Computed values

r²SCAN gives GaAl [C2/m] (+2% biaxial strain in the (001) plane) an atomic volume of 16.9 Å³/atom.